Sc-substituted wurtzite AlN (41.7% cation-site substitution) ((0001) film, +2% epitaxial strain, one Al28Sc20N48 SQS supercell, single-domain state) was studied in r2SCAN+rVV10 (remark: not checked against measurements; functionals disagree widely), where its piezoelectric tensor component e33 equals 3.93 C/m2.
Within a collision-limit estimate on PBE0-D3(BJ) with Lindemann falloff, the gas-phase reaction CH3CH(CH3)OH → CH3CHOH + CH3 (remark: not checked against measurements) is found to have a log10(k_max / s⁻¹) at 300 °C in 100 Pa N2, with k_max an upper bound on the rate constant of -12.5.
antipolar o-ZrO2 (Pbca) with 6.25% Y cation substitution compensated by 1.56% vacancies on the O sublattice (lattice-matched to the polar phase's (111) plane under +2% biaxial strain, own minimum-energy orientation, cation disorder from a single Zr30Y2O63 SQS) was studied in DFT (LDA) (remark: not checked against measurements), where its ΔE relative to the polar Pca2_1 film equals -4.6 meV per formula unit.
Within DLPNO-CCSD(T)/CBS//B3LYP-D4 plus ωB97M-V/SMD solvation, H3O⁺-mediated Si–N hydrolysis in the SiN_x cluster model SiF3-NH2 in aqueous acid (with 3 extra explicit water molecules and 1 M etchant, via an associative route) (remark: this method missed its lab check; a structure keeps a stray imaginary mode; probably too high, as the hydronium must stay beside the bond) is found to have a relative Gibbs energy of the third transition state (hydrogen transfer, 25 °C, separated reactants = 0) of -9.1 kJ/mol.
the Cu adatom on pseudomorphic 2 ML Nb/W(110) was studied in RPBE (remark: not checked against measurements; the added element's arrangement is assumed), where its hopping barrier along the easiest diffusion direction equals 0.229 eV.
the gas-phase protolysis Ir(MeCp)(cod) + HCOOH → Ir(HCOO)(cod) + MeCpH (MeCpH: 1-methylcyclopentadiene, cod: 1,5-cyclooctadiene) was studied in PBE0-D3(BJ)//ωB97X-D3(BJ) (remark: the same calculation in ωB97M-V missed its lab check on activation energies; part of the path wasn't followed, so the barrier may be higher), where its ΔH‡(298 K) relative to separated reactants on the singlet surface equals 99.6 kJ/mol.
A Ga atom (bonded to 4 O at 1.83 to 1.85 Å) in amorphous Ga-Zn oxide (Ga:Zn = 2:1) (defect-free, quenched sample 1) was studied in LAK on r2SCAN geometries (remark: such values missed their lab check; a learned potential made the glass), where its ⁷¹Ga quadrupolar coupling constant C_Q equals -10.9 MHz.
the technetium–palladium neutral-atom pair in isolation (spin treatment: unrestricted, state: lowest found) was studied in scalar-relativistic r2SCAN, where its spin-squared expectation value ⟨S²⟩ at 1.3 Å equals 0.76, its spin-squared expectation value ⟨S²⟩ at 1.4 Å equals 0.76, its spin-squared expectation value ⟨S²⟩ at 1.5 Å equals 0.76, its spin-squared expectation value ⟨S²⟩ at 1.6 Å equals 3.77, its spin-squared expectation value ⟨S²⟩ at 1.8 Å equals 8.79 and its spin-squared expectation value ⟨S²⟩ at 2 Å equals 8.84.
Within ωB97M-V/SMD//B3LYP-D4, the aqueous reaction HF + Zr(OH)3(OZrF3) → ZrF4 + Zr(OH)4 (undissociated molecules at 1 mol/L in pure water, no explicit solvent) (remark: checked against only a few measurements; the continuum hydrates HF too weakly) is found to have a ΔG of reaction (25 °C) of -32.4 kJ/mol and an electronic reaction energy ΔE of -16.4 kJ/mol.
Within rev-vdW-DF2, the band of the bend of CH bonded to three Si (2 modes per cell) at the reacting site after the step PH3(g) → PH2* + H* (at the two atoms of one dimer (bare Si and bare C)) on bare Si(001) slab with the (2×1) reconstruction (2.4 nm² surface cell) (remark: not checked against measurements; the product may have lower forms) is found to have an IR band intensity per simulation cell (electric field along the surface normal) of 2.0 km/mol.
the gas-phase DEA reaction e⁻ + YI → Y + I⁻ was studied in PBE0-D3(BJ)//ωB97X-D3(BJ) (remark: not checked against measurements; an atom's spin-orbit lowering may be too small), where its thermochemical threshold E_th(0 K) equals 0.63 eV.
Within DFT (r2SCAN), an O atom (bonded to 1 Ga and 3 Zn; 3.68 Å from the defect) at an O vacancy (charge 0; the missing O was bonded to 1 Ga and 2 Zn; nearest metals Zn at 1.6 Å, Ga at 1.6 Å, Zn at 2.2 Å, Zn at 2.6 Å and Ga at 3.3 Å) in amorphous In-Ga-Zn-O (In:Ga:Zn = 1:3:6) (remark: not checked against measurements; a learned potential made the glass; with the core hole its sign may differ) is found to have an O 1s XPS binding energy shift (initial-state approximation) referenced to the mean of all O sites in the defect-free film of -0.03 eV and a ΔE_B(O 1s, initial state) with respect to the same site in the defect-free cell of 0.14 eV.
substitutional C at the Ru site 2.1 Å below the Al/Ru-terminated RuAl(110) surface (optimized geometry has C off its nominal site) was studied in rev-vdW-DF2 (remark: this method missed its lab check on pure metals), where its substitutional incorporation energy (C supplied by gaseous CH4 minus 2 H2, displaced Ru going to crystalline Ru) equals 2.94 eV and its segregation energy ΔE_seg referenced to a like site 4.2 Å beneath the surface (negative values favour this site) equals -0.96 eV.
a zero-bias MIM junction of FE Hf0.5Zr0.5O2(001) (Pca2_1) with W(110) on both sides (single-domain ordered alloy film of 8 cation planes, atomically sharp contacts to bcc tungsten strained to match it, P with respect to cubic fluorite, 1/2 additional oxygen per outermost cation at the upper contact, polarized toward the lower contact) was studied in RPBE on r2SCAN+rVV10 geometries (remark: not checked against measurements), where its n-type Schottky barrier shift at the top interface with respect to the stoichiometric case equals 0.05 eV.
P on the Al site in AlAs (BTE-RTA, T = 300 K, q = +2, n_def = 1e20 cm⁻³, carrier-phonon scattering not included) was studied in PBEsol (partly with r2SCAN force constants) + T-matrix and Boltzmann transport (remark: the same calculation in r2SCAN missed its lab check on dopants that give free carriers; the defect's scattering is probably a little low), where its phonon frequency at 50% cumulative lattice thermal conductivity equals 1.6 THz and its Λ_ph at 50% cumulative κ_ph equals 460 nm.
the niobium–cesium neutral-atom pair in isolation (lowest state found, head-on (180° c.m. scattering), c.m. energies) was studied in scalar-relativistic ωB97M-V (remark: not checked against measurements), where its turning-point distance for a collision energy of 1 eV equals 2.292 Å, its turning-point distance for a collision energy of 3 eV equals 2.101 Å, its turning-point distance for a collision energy of 10 eV equals 1.843 Å, its turning-point distance for a collision energy of 30 eV equals 1.575 Å, its turning-point distance for a collision energy of 100 eV equals 1.266 Å and its turning-point distance for a collision energy of 300 eV equals 0.981 Å.